[diffusion Monte Carlo on cohesion (with LDA's fixed nodes, against r2SCAN+rVV10)] LaHTe [P-6m2, No. 187]: ΔE_coh (DMC − DFT) = 0.04 eV/atom, cohesive-energy reduction from diffusion quantum Monte Carlo = -0.04 eV/atom
[diffusion Monte Carlo on cohesion (with LDA's fixed nodes, against r2SCAN+rVV10)] anti-bixbyite Be3P2: ΔE_coh (DMC − DFT) = -0.42 eV/atom